Computed values

Li2CaGeO4 (lithium calcium germanate) (I-42m) by DFT-r2SCAN => maximum thickness-mode coupling k_t² for longitudinal bulk acoustic waves 7.8 %, highest longitudinal piezoelectric charge constant 11.4 pC/N, maximum longitudinal piezoelectric stress coefficient 1.08 C/m², largest transverse piezoelectric stress coefficient e31,f of a film clamped in plane 1.75 C/m², maximum piezoelectric voltage constant g33 109.2 mV m/N, largest ratio of the squared effective piezoelectric coefficient e31,f to the absolute permittivity 29.2 GPa